Calculated properties

hexagonal molybdenum oxide MoO3 [P6/mmm, #191] by DFT (PBE) -> Γ-point frequency of the computational cell's topmost phonon branch 858.9 cm-1